When SnAlTa$_4$ in I422, tetragonal is calculated with hybrid DFT (HSE06), the bulk modulus K is 189 GPa.
We ran AK13 on InGaScBN$_4$ in Pm, monoclinic and found that its mean high-frequency relative permittivity is 6.320 and its static refractive index n(0) averaged over directions is 2.514.
When CdCsP$_3$O$_6$ in R3, rhombohedral is calculated with DFT (r2SCAN), the average volume per atom is 17 Å³/atom.
We ran DFT-LDA on InSc3N4 in Imm2 (on the lattice of GaSc3N4) and found that its reciprocal of the direction-averaged inverse hole effective mass is 0.524 m_0.
When Fe$_4$Ge in I4/m, tetragonal (parallel spins) is calculated with DFT (PBEsol), the computed band gap is 0.0 eV.
We ran DFT (r2SCAN) on ZrWSiGe$_3$ in C2, monoclinic and found that its mean bond length between the Zr site and its 14 nearest neighbours is 2.984 angstrom.
As measured, Pb3O4 (P42/mbc) has a band gap of 2.1 eV (n-type). We ran hybrid DFT (HSE06) on tetragonal Pb$_3$O$_4$ ((100) plane strained biaxially by +2%, remaining dimensions unchanged) and found that its computed band gap is 2.0 eV.
We ran HSEsol on Sc$_2$TlRbS$_4$ in P$\bar{6}$m2, hexagonal and found that its computed band gap is 2.0 eV.